Simulation summary

LAK predicts that AtLaO [P4/nmm] has a harmonic average of the effective mass of holes over crystal directions of 0.644 m0.